Computed values

r²SCAN+D3(BJ) predicts that monoclinic BiSb3Se4Te2 (#8) has a formation energy of -0.24 eV/atom.
PBEsol+D3(BJ) gives a (010)-oriented surface of orthorhombic BaZnO2 (#33) (11.0 Å film) an ionization energy of 3.19 eV.
HSE06 gives a (110) film of LiCaCoH6 (about 9 Å thick, with F for the outermost H) an electron affinity of 2.68 eV.
AM05 predicts that tetragonal HfTa2Si2 (#127) has a density of states within about 0.4 eV of the Fermi level of 0.301 states/eV per atom.
r²SCAN+D3(BJ) predicts that substitutional Al on the Cd site (AlCd) in orthorhombic Ca2CdAsSb (#36) (1 in 6) (remark: doubtful) has a substitution energy of 0.63 eV.
PBEsol gives a (11-20) slab of SrIrNiZn (about 8 Å thick, with Co for the outermost Ir) a density of states within about 0.2 eV of the Fermi level of 0.978 states/eV per atom, a spin polarisation near the Fermi level of -31.87 % and a largest spin moment on one atom of 1.472 μB.
HSE06 gives substitutional Rh on the Co site (RhCo) in a sheet of CoAlCl6 (1 in 4) an ionization energy of 8.25 eV.
HSE06 gives trigonal Cd3ZnS2Te2 (#156) a volume of 28.7 Å³/atom.
r²SCAN+SOC gives trigonal RbMgIrCl6 (#149) (remark: doubtful) a mean electron effective mass of 6.39 m_e.
PBEsol gives a neutral Ta-site vacancy (VTa) (site 1 of 3) in trigonal Ta3MoC2 (#156) (24-atom cell, from the pure elements) a formation energy of 5.23 eV.
HSE06 predicts that a (11-20)-oriented surface of hexagonal MnSe (#194) (7.5 Å film) (remark: not the ground state) has a largest spin moment on one atom of 4.413 μB.
HSE06 predicts that a (11-20)-oriented surface of rhombohedral SrIrZnSn (#160) (4.4 Å film) has a theoretical band gap of 0.00 eV.